DD-PBE0 on HSE06 geometries predicts that substitutional Ti on the Ga site in 3C-gallium phosphide (charge 0, spin 1/2, about D2 symmetry, nucleus: Ga with 4 P at 2.35 to 2.36 Å, 3.89 Å from the atom with the most spin, mean of 4 alike) (remark: the isotropic part lacks core polarization) has an isotropic hyperfine parameter a(⁶⁹Ga) of 85.3 MHz and a dipolar hyperfine coupling T(⁶⁹Ga) (A∥ = A_iso + 2T) of 2.71 MHz.